Computed values

silanol-terminated SiO2 (α-cristobalite, (101) face) with 4.9 single ≡Si–OH sites per nm², Cl atom (in C2H7Cl2HfN2; bonded to Hf; accepting an H bond from O; one of 2 alike) of the adsorbed product of the step O-HfCl3* + Me2NNH2 → O-HfCl2(NHNMe2)* + HCl (earlier: HfCl4 binds at O-H and loses Cl as HCl), surface concentration Γ = 0.61 nm⁻²
functional: r²SCAN ΔSCF on r²SCAN+rVV10 geometries
remark: its lab check passed, but had no case like this; the product may have lower forms
Cl 2p3/2 binding energy (referenced to the vacuum level of the adsorbate-free surface, calibrated to one measured line): 204.59 eV

bare CoSi2(111) slab whose topmost trilayer is Si–Co–Si, Cl atom (bonded to Ga) of intact adsorbed GaCl3, surface concentration Γ = 0.91 nm⁻²
functional: PBEsol ΔSCF on r²SCAN+rVV10 geometries
remark: its lab check passed, but had no case like this; partly dissociated, with a bond stretched by over 18%; at best metastable, as a reacted form is lower
binding energy of the Cl 2p3/2 photoemission line (zero at the Fermi level, calibrated using one measured line): 198.51 eV

pristine bixbyite-type In2O3(111), Cl atom (in Cl3Zr; bonded to Zr) of reacted ZrCl4 (split into Cl3Zr (on In and O) and Cl (on In)), surface concentration Γ = 0.56 nm⁻²
functional: PBEsol ΔSCF on r²SCAN+rVV10 geometries
remark: its lab check passed, but had no case like this; other products may be lower
Cl 2p3/2 binding energy (referenced to the vacuum level of the adsorbate-free surface, calibrated to one measured line): 203.69 eV

pristine Pt(111), Cl atom (in AlCl2; bonded to Al, and to Pt of the surface) of the adsorbed product of the step AlCl3 → AlCl2* + Cl*, surface concentration Γ = 0.94 nm⁻²
functional: PBEsol ΔSCF on r²SCAN+rVV10 geometries
remark: its lab check passed, but had no case like this; the program warned about the relaxation's electronic state; the product may have lower forms
binding energy of the Cl 2p3/2 photoemission line (zero at the Fermi level, calibrated using one measured line): 198.16 eV

clean m-HfO2(-111), Cl atom (bonded to 2 Hf of the surface) of the adsorbed product of the step SiCl4 → SiCl3* + Cl*, surface concentration Γ = 0.76 nm⁻²
functional: PBEsol ΔSCF on r²SCAN+rVV10 geometries
remark: its lab check passed, but had no case like this; the product may have lower forms
Cl 2p3/2 binding energy (referenced to the vacuum level of the adsorbate-free surface, calibrated to one measured line): 203.47 eV

(110) surface of tungsten with a 2×1 superstructure of oxygen in threefold hollows at half-monolayer coverage, Cl atom (in Cl3Ti; bonded to Ti) of the adsorbed product of the step TiCl4 → TiCl3* + Cl*, surface concentration Γ = 0.88 nm⁻²
functional: PBEsol ΔSCF on r²SCAN+rVV10 geometries
remark: its lab check passed, but had no case like this; the product may have lower forms
binding energy of the Cl 2p3/2 photoemission line (zero at the Fermi level, calibrated using one measured line): 198.30 eV

pristine Ir(111), Cl atom (bonded to W, and to Ir of the surface; Cl-W 2.78 Å, Cl-surface Ir 2.38 Å) of intact adsorbed WOCl4, surface concentration Γ = 0.98 nm⁻²
functional: r²SCAN ΔSCF on r²SCAN+rVV10 geometries
remark: its lab check passed, but had no case like this; partly dissociated, with a bond stretched by over 18%; at best metastable, as a reacted form is lower
binding energy of the Cl 2p3/2 photoemission line (zero at the Fermi level, calibrated using one measured line): 197.68 eV

hydroxylated (0001) slab of hexagonal La2O3 (OH coverage: 10.0 nm⁻²), Cl atom (bonded to 2 La of the surface; accepting 3 H bonds from O) of reacted SiMe3Cl (split into C3H9Si (on O) and Cl (on La)), surface concentration Γ = 0.83 nm⁻²
functional: r²SCAN ΔSCF on r²SCAN+rVV10 geometries
remark: its lab check passed, but had no case like this; one of several forms of this termination; the surface is metastable, as it has a lower form; other products may be lower; a little less sure, as it converged slowly
Cl 2p3/2 binding energy (referenced to the vacuum level of the adsorbate-free surface, calibrated to one measured line): 201.43 eV

hydroxylated (-111) face of monoclinic-phase ZrO2 bearing 4.5 bridging OH groups per square nanometer, Cl atom (bonded to Mo, and to Zr of the surface; one of 2 alike) of intact adsorbed MoOCl4, surface concentration Γ = 0.75 nm⁻²
functional: HSE06 ΔSCF on r²SCAN+rVV10 geometries
remark: its lab check passed, but had no case like this; a bond of the surface opens
Cl 2p3/2 binding energy (referenced to the vacuum level of the adsorbate-free surface, calibrated to one measured line): 203.13 eV

pristine GaN(10-10), Cl atom (bonded to Si, and to Ga of the surface) of intact adsorbed SiMe3Cl, surface concentration Γ = 1.01 nm⁻²
functional: PBEsol ΔSCF on r²SCAN+rVV10 geometries
remark: its lab check passed, but had no case like this; at best metastable, as a reacted form is lower
Cl 2p3/2 binding energy (referenced to the vacuum level of the adsorbate-free surface, calibrated to one measured line): 205.34 eV

AlN(10-10), with one F on each top Al and one H on each top N, Cl atom (in BCl2; bonded to B; one of 2 alike) of reacted BCl3 (split into BCl2F (with F from the slab, with no bond to the surface) and Cl (on Al)), surface concentration Γ = 1.08 nm⁻²
functional: r²SCAN ΔSCF on r²SCAN+rVV10 geometries
remark: its lab check passed, but had no case like this; other products may be lower
Cl 2p3/2 binding energy (referenced to the vacuum level of the adsorbate-free surface, calibrated to one measured line): 206.42 eV

clean Si0.5Ge0.5(100)-p(2×2) with buckled dimers, Cl atom (in BCl2; bonded to B; one of 2 alike) of reacted BCl3 (split into BCl2 (on Ge) and Cl (on Si)), surface concentration Γ = 0.82 nm⁻²
functional: r²SCAN ΔSCF on r²SCAN+rVV10 geometries
remark: its lab check passed, but had no case like this; one random arrangement of the alloy; other products may be lower
Cl 2p3/2 binding energy (referenced to the vacuum level of the adsorbate-free surface, calibrated to one measured line): 205.01 eV

Al2O3(0001) (α phase, clean surface), Cl atom (in C2H6ClSi; bonded to Si) of reacted SiMe2Cl2 (split into C2H6ClSi (on O) and Cl (on Al)), surface concentration Γ = 0.73 nm⁻²
functional: HSE06 ΔSCF on r²SCAN+rVV10 geometries
remark: its lab check passed, but had no case like this; other products may be lower
Cl 2p3/2 binding energy (referenced to the vacuum level of the adsorbate-free surface, calibrated to one measured line): 204.25 eV

pristine Co(0001), Cl atom (bonded to 3 Co of the surface) of the adsorbed product of the step TaCl5 → TaCl4* + Cl*, surface concentration Γ = 1.19 nm⁻²
functional: PBEsol ΔSCF on r²SCAN+rVV10 geometries
remark: its lab check passed, but had no case like this; the product may have lower forms
binding energy of the Cl 2p3/2 photoemission line (zero at the Fermi level, calibrated using one measured line): 198.65 eV

pristine Ta(110), Cl atom (in AlCl2; bonded to Al) of the adsorbed product of the step AlCl3 → AlCl2* + Cl*, surface concentration Γ = 0.81 nm⁻²
functional: RPBE ΔSCF on r²SCAN+rVV10 geometries
remark: its lab check passed, but had no case like this; the product may have lower forms; a charge-transfer final state, so the main line may lie higher
binding energy of the Cl 2p3/2 photoemission line (zero at the Fermi level, calibrated using one measured line): 198.79 eV

clean (10-10) surface of β-Si3N4, Cl atom (bonded to Si of the surface) of reacted SiMe3Cl (split into C3H9Si (on N) and Cl (on Si)), surface concentration Γ = 0.76 nm⁻²
functional: r²SCAN ΔSCF on r²SCAN+rVV10 geometries
remark: its lab check passed, but had no case like this; other products may be lower
Cl 2p3/2 binding energy (referenced to the vacuum level of the adsorbate-free surface, calibrated to one measured line): 205.39 eV

Ru(0001), with a quarter layer of O in hcp hollows (2×2), Cl atom (in Cl3Si; bonded to Si; Cl-Si 2.05 Å) of the adsorbed product of the step Si2Cl6 → SiCl3* + SiCl3* (SiCl3 = trichlorosilyl), coverage 0.99 per nm²
functional: RPBE ΔSCF on r²SCAN+rVV10 geometries
remark: its lab check passed, but had no case like this; the product may have lower forms
binding energy of the Cl 2p3/2 photoemission line (zero at the Fermi level, calibrated using one measured line): 199.36 eV

clean (010) surface of β-Ga2O3, Cl atom (bonded to 2 Ga of the surface) of reacted MoO2Cl2 (split into ClMoO2 (on Ga and O) and Cl (on Ga)), surface concentration Γ = 0.73 nm⁻²
functional: PBEsol ΔSCF on r²SCAN+rVV10 geometries
remark: its lab check passed, but had no case like this; the surface is metastable, as it has a lower form; other products may be lower
Cl 2p3/2 binding energy (referenced to the vacuum level of the adsorbate-free surface, calibrated to one measured line): 205.29 eV

bare (010) surface of NiSi (space group Pnma, b < a and b < c), Cl atom (bonded to W) of intact adsorbed WCl5, surface concentration Γ = 0.89 nm⁻²
functional: PBEsol ΔSCF on r²SCAN+rVV10 geometries
remark: its lab check passed, but had no case like this; the thin slab distorts; the surface is metastable, as it has a lower form; at best metastable, as a reacted form is lower; a charge-transfer final state, so the main line may lie higher
binding energy of the Cl 2p3/2 photoemission line (zero at the Fermi level, calibrated using one measured line): 197.85 eV

clean (11-20) surface of the 4H polytype of SiC, Cl atom (bonded to Si, and to Si of the surface) of intact adsorbed SiMe3Cl, surface concentration Γ = 0.93 nm⁻²
functional: PBEsol ΔSCF on r²SCAN+rVV10 geometries
remark: its lab check passed, but had no case like this; at best metastable, as a reacted form is lower
Cl 2p3/2 binding energy (referenced to the vacuum level of the adsorbate-free surface, calibrated to one measured line): 205.72 eV

zinc-blende ZnS(110) with one H2S per top-layer Zn, one third dissociated to SH + H, Cl atom (in Cl3Ti; bonded to Ti; one of 3 alike) of the adsorbed product of the step S-H* + TiCl4 → S-TiCl3* + HCl, surface concentration Γ = 0.82 nm⁻²
functional: r²SCAN ΔSCF on r²SCAN+rVV10 geometries
remark: its lab check passed, but had no case like this; the surface is metastable, as it has a lower form; the product may have lower forms
Cl 2p3/2 binding energy (referenced to the vacuum level of the adsorbate-free surface, calibrated to one measured line): 203.89 eV

bare Ge(100), with buckled dimers (p(2×2)), Cl atom (bonded to Ta; Cl-Ta 2.33 Å; one of 3 alike) of intact adsorbed TaCl5, coverage 0.78 per nm²
functional: PBEsol ΔSCF on r²SCAN+rVV10 geometries
remark: its lab check passed, but had no case like this; less sure, as electrons probably drifted into a level that the hole pulls down
Cl 2p3/2 binding energy (referenced to the vacuum level of the adsorbate-free surface, calibrated to one measured line): 203.75 eV

hydroxylated wurtzite ZnO(10-10) with 3.0 terminal OH, 3.0 bridging OH and 3.0 H2O per nm², Cl atom (in Cl5Si2; bonded to Si; one of 5 alike) of the adsorbed product of the step O-H* + Si2Cl6 → O-Si(SiCl3)Cl2* + HCl (SiCl3 = trichlorosilyl), surface concentration Γ = 0.75 nm⁻²
functional: HSE06 ΔSCF on r²SCAN+rVV10 geometries
remark: its lab check passed, but had no case like this; the product may have lower forms
Cl 2p3/2 binding energy (referenced to the vacuum level of the adsorbate-free surface, calibrated to one measured line): 205.05 eV

bixbyite In2O3(001) capped with amorphous Al2O3, added Cl atom (bonded to 2 Al at 2.19 to 2.43 Å with an angle of 116°; 2.1 Å into the amorphous Al2O3 from the interface) at an O vacancy with added Cl (charge +1; 2.1 Å into the amorphous Al2O3 from the interface) in a stack
functional: r²SCAN ΔSCF on HSE06 geometries
remark: atoms' shifts narrowly missed their lab check; one small model of the interface; includes a wider rearrangement of the stack
core-level Cl 2p3/2 binding energy (from the valence band maximum of bixbyite In2O3, calibrated to one measured line): 197.19 eV

pristine TiN(100), Cl atom (bonded to Ti of the surface) of the adsorbed product of the step WCl5 → WCl4* + Cl*, surface concentration Γ = 0.86 nm⁻²
functional: PBEsol ΔSCF on r²SCAN+rVV10 geometries
remark: its lab check passed, but had no case like this; may be in another magnetic state; the product may have lower forms
binding energy of the Cl 2p3/2 photoemission line (zero at the Fermi level, calibrated using one measured line): 197.86 eV